trigonal CuAg (P$\bar{3}$m1) by GGA-PBEsol -> formation energy 0.11 eV/atom
Sr4B2O6BrCl (P3m1) by r²SCAN -> mean electron effective mass 0.52 m_e
hexagonal ordered K$_2$NaAs$_{0.5}$P$_{0.5}$ (P$\bar{6}$m2) by PET-OMat-S+D3(BJ) (machine-learned potential) (remark: without LO-TO splitting) -> highest zone-center phonon frequency 180 cm-1
triclinic Ta$_3$VO$_{10}$ (P1) by GGA-PBEsol -> hole mass (harmonic mean over directions) 3.945 m_e, shear modulus (Hill average) 68.29 GPa, Young's modulus (Hill average) 173.5 GPa, highest zone-centre vibration of the computed cell 945.2 cm⁻¹, energy of mixing from Ta2O5 and V2O5 in the C2/c structure 17.52 meV/atom, Poisson's ratio (Hill average) 0.270
SrCu2Zn (R-3m) by GGA-PBEsol -> volume 20.1 Å³/atom
Nb2RuCu (Cmmm) by r²SCAN -> volume 15.3 Å³/atom
triclinic ScBi$_2$SbS$_6$ (P1), +2.4% [001] uniaxial strain by r²SCAN -> calculated smallest direct gap 2.078 eV
rhombohedral Te$_2$As$_2$S (R$\bar{3}$m) by PET-MAD-S 1.6+D3(BJ) (machine-learned potential) -> volume 25.8 Å³/atom
tetragonal ZnHfN$_2$ (I$\bar{4}$2d) by GLLB-SC -> mean electron effective mass 0.48 m_e
monoclinic K$_2$NaH$_2$F (Cm), biaxially strained by +1.2% in the (001) plane by PET-MAD-S 1.6 (machine-learned potential) -> volume 18.7 Å³/atom
tetragonal Cu$_4$As (I4/m) by HSE12 -> density of states within about 0.2 eV of the Fermi level 0.228 states/eV per atom
rhombohedral CdNi (R$\bar{3}$m) by MS0 -> density of states within about 0.2 eV of the Fermi level 0.859 states/eV per atom
orthorhombic Mn$_2$Co$_3$RuSn$_2$ (Fmmm) by r²SCAN -> formation energy -0.06 eV/atom
TiIr (Pnma) by PET-OMat-S (machine-learned potential) -> shear modulus (Hill average) 59.09 GPa, Young's modulus (Hill average) 160.3 GPa, Poisson's ratio (Hill average) 0.357, longitudinal speed of sound in a polycrystal 4.526 km/s, transverse speed of sound in a polycrystal 2.137 km/s, elastic Debye temperature 287.7 K
YCu4Ag (F-43m), on the lattice of YPd4Ag by GGA-PBEsol -> density of states within about 0.2 eV of the Fermi level 0.663 states/eV per atom, Drude plasma energy (mean over directions) 3.765 eV, resistivity times mean free path, ρλ (mean over directions) 13.73 10⁻¹⁶ Ω m²
Ti3Co (Immm) by GGA-PBEsol -> transverse speed of sound in a polycrystal 3.092 km/s, elastic Debye temperature 424.6 K